Calculated properties

[DFT (PBE)] Au4PbSiP4 [Amm2] (remark: doubtful: it includes the strain energy of another functional's geometry): E_mix (ref. Au2PbP2 and Au2SiP2, both Cmcm) = -13.10 meV/atom